Simulation summary

Within r2SCAN+U, monoclinic LaCuF₅ (space group C2/c) is found to have a shortest Cu–F bond length of 1.87 Å and a shortest La–F bond length of 2.32 Å.

Within r2SCAN, orthorhombic CuNiS₂ (space group Cmc2₁) is found to have a shortest Cu–S bond length of 2.17 Å and a shortest Ni–S bond length of 2.23 Å.